We ran r2SCAN on r2SCAN+rVV10 geometries on a surface Ru atom (bonded to 2 H and 9 Ru, and to O of the adsorbate; 0.1 Å above the adsorbate-free surface's top heavy atom; one of 3 alike) beside reacted O3 (split into H2O2 (with H2 from the slab, on Ru) and O (on Ru)) on Ru(0001) slab with H adatoms in threefold fcc sites at full monolayer coverage (coverage 0.99 per nm²) (remark: other products may be lower) and found that its Bader atomic charge q(Ru) in the electronic ground state is 0.34 e, its Bader charge on Ru in the core-hole state, including the charge of the hole is 0.01 e and its initial-state Ru 3d5/2 CLS range over like atoms (max − min) is 0.19 eV.